Simulation summary

Calculations on the P impurity in the bcc-Mo Σ3(110) twist GB (one solute atom per 0.84 nm²) with r2SCAN (remark: this method missed its lab check) yield a segregation energy at the most stable site, relative to a substitutional site in bulk Mo (negative = favorable segregation) of -0.43 eV.
With r2SCAN, we obtain for Sn at the coincidence boundary between Mo (001) and TiN (001) (substituting on the most compressed Mo site, one solute atom per 0.79 nm², matched at 8:9 surface cells, rotated by 45°, TiN strained by -0.7% and -0.7%) (remark: not checked against measurements; an idealized interface, with no sites tried inside the TiN) a segregation energy from substitutional solution in bulk molybdenum (negative when the solute is bound) of 0.33 eV.